DFT results

According to r²SCAN+D3(BJ)-ATM, Br substituting for Se in ScAuSnS2Se in Cmcm (1 in 6) (remark: doubtful) has a ΔE_sub of 0.0 eV.
At the DFT (LDA) level, the (101) facet of Rh5NbMg4 in P4/mmm, No. 123 (12.2 Å thick film) (remark: doubtful: it includes the strain energy of another functional's geometry) shows a surface energy per unit area of 2.4 J m-2.
According to PET-OMAD-S (machine-learned potential), V2CdZnO7 in C2, No. 5 has an elastic Debye temperature θD of 326.4 K.
At the DFT-r2SCAN level, Zr substituting for Pb in rock-salt PbSe in Fm-3m (1 in 16) (remark: doubtful) shows a ΔE_sub of -0.6 eV.
According to DFT-PBEsol, Na substituting for Mg (site 2 of 3) in Mg3Cd3Se2Te4 in P3m1 (1 in 9) has a ΔE_sub of 1.5 eV.
At the DFT-PBEsol level, a Tl_In center in AlInZnTe4 in I-4, No. 82 (1 out of 8) shows a ΔE_sub of 0.7 eV.
According to rVV10, a free-standing 2D crystal of Sn3TeSe8 in R-3m, No. 166 (layer count 1) has an electron affinity of 5.4 eV.
According to DFT-r2SCAN, Ga2PtRhTi2 in P-6m2, No. 187 has a length of lattice vector a of 4.389 Å and a lattice parameter c of 5.344 Å.
At the DFT-HSE06 level, Al substituting for B in Sc2Rh4Pt2B in I4/mmm (1 in 4) shows a DOS within ~0.4 eV of EF of 0.544 states/eV per atom.
At the HSEsol level, the (100) facet of Sn3Mg4 in Immm, No. 71 (4.9 Å thick film) shows a DOS within ~0.2 eV of EF of 0.416 states/eV per atom.
At the DFT-HSE06 level, the (010) facet of Ga2InP2Sb in Imm2, No. 44 (4.1 Å thick film) shows a calculated minimum direct band gap of 1.222 eV.
At the rSCAN level, a neutral As-on-Sn antisite in CdSnAs2 in P-4m2 (32-atom cell, from the pure elements) (remark: doubtful: it includes the strain energy of another functional's geometry) shows an E_f of 1.1 eV.
According to DFT-r2SCAN, the (101) facet of Al3Rh2Fe in P4/mmm, No. 123 (8.3 Å thick film) has a total magnetic moment per atom of 0.2 μB/atom.
At the DFT-r2SCAN level, NiMn2Cr in P4/mmm, No. 123 (remark: doubtful: it includes the strain energy of another functional's geometry) shows a ΔHf of -0.1 eV/atom.
At the DFT-HSE06 level, NdP5 in P21/m, No. 11 (remark: doubtful: the result may owe much to the strain of another method's geometry) shows a calculated energy gap of 0.0 eV.
At the r²SCAN+rVV10 level, a V_Au (q = 0) center in Au4Sc in C2/m, No. 12 (30-atom cell, Sc-rich growth conditions) shows an E_f of 0.5 eV.
According to DFT-r2SCAN, Ga2Al2InBP6 in Cm, No. 8 has a V/N of 20 Å3/atom.
According to DFT-HSE06, a N_O center in Al2Zr3O in P4132, No. 213 (1 out of 4) has a ΔE_sub of 2.0 eV.
At the DFT-PBEsol level, a H_i (q = 0) center in Co10ZrLa in Pmmm, No. 47 (24-atom cell, μi = μi(pure element)) shows an E_f of -0.2 eV.
According to r²SCAN+D3(BJ)-ATM, a free-standing 2D crystal of ScPoBr in Pmmn, No. 59 (layer count 1) has a cleavage energy of 0.2 J m-2.
At the DFT (LDA) level, the (0001) surface of NbW2 in P-3m1 (11.0 Å film) shows a DOS within ~0.2 eV of EF of 0.907 states/eV per atom.
According to MS-PBEl, the (100) facet of WHf2Si2 in P4/mbm, No. 127 (16.5 Å thick film) (remark: doubtful: it includes the strain energy of another functional's geometry) has a surface energy per unit area of 2.6 J m-2.
According to r²SCAN+SOC, Cu5Sb in C2/m has a DOS within ~0.2 eV of EF of 0.245 states/eV per atom.
According to r²SCAN+D3(BJ)-ATM, the (001) facet of barium bismuth oxyborate in C2/m, No. 12 (12.8 Å thick film) has a surface energy per unit area of 0.4 J m-2.